When cyclo-CCHCHCHCH adsorbed on Ir(111) is calculated with rev-vdW-DF2, the d_min(C–Ir), adsorbate C to surface Ir is 2.04 Å, the longest carbon-carbon bond length in the adsorbate is 1.52 Å and the longest carbon-hydrogen bond length in the adsorbate is 1.10 Å.